Simulation summary

Q: What does r2SCAN+rVV10 give for Re(0001)/Nb2O5(111) (remark: this method failed a lab check: a work of adhesion's change between two substrates)?
A: The work of separation is 1.50 J m-2, the work of adhesion (lesser of the work of separation and twice the metal surface energy) is 1.50 J m-2 and the contact angle θ is 122 °.

Q: What does r2SCAN+rVV10 give for Sb(0001)/LaAlO3(11−20) (remark: this method failed a lab check: a work of adhesion's change between two substrates)?
A: The work of separation is 0.40 J m-2 and the work of adhesion (lesser of the work of separation and twice the metal surface energy) is 0.40 J m-2.